Calculations on a Pb(111) coating on MgCO3(10−14) (calcite structure) with r2SCAN+rVV10 with HSE06 band edges yield a Schottky barrier to the conduction band of 2.49 eV.
With r2SCAN+rVV10 with HSE06 band edges, we obtain for R-3m Bi2GeTe4(0001) on F-43m ZnS(110) a valence-band offset (film minus the substrate) of 1.29 eV and a conduction-band offset (film minus the substrate) of -1.77 eV.
Calculations on hexagonal YSi2(10-10) on top of Ca3BiN(110) with r2SCAN+rVV10 (remark: this method failed a lab check: work of separation) yield a W_sep of 0.809 J/m2.
Calculations on Ir(110) on top of Bi2Te3(0001) with r2SCAN+rVV10 yield a smallest cross-interface atomic separation of 2.61 Å and a dipole potential step across the interface of 0.502 eV.
With r²SCAN, we obtain for the GaN/a-Hf0.6Ti0.4O2 interface (remark: a learned potential made the glass) an insulator density of 6.73 g/cc and an insulator ε_∞ of 4.37.
Calculations on V2B3(010) on top of t-HfO2(100) with r2SCAN+rVV10 (remark: this method failed a lab check: work of separation) yield a W_sep of 2.50 J/m2.
With r2SCAN+rVV10, we obtain for a vertical WTeS/MoTeS heterostructure of monolayers an interfacial binding energy (E_b) of 17.8 meV Å⁻², a d_interlayer of 3.31 Å and an interlayer dipole step of -0.0629 eV.
Calculations on V2MoO8(010) on top of t-ZrO2(100) with r2SCAN+rVV10 yield a W_sep of 1.53 J/m2, a smallest cross-interface atomic separation of 2.01 Å and a dipole potential step across the interface of 1.25 eV.